TiHf3C2S2 (space group P3m1) / r2SCAN / density of states within about 0.4 eV of the Fermi level 0.232 states/eV per atom
AlIn5P3Sb3 (space group Amm2), at the lattice parameters of In5AlAs3Sb3 / HSE03 (remark: doubtful: a control may not isolate what it is meant to, or may not be quite as described) / density of states within about 0.4 eV of the Fermi level 0.333 states/eV per atom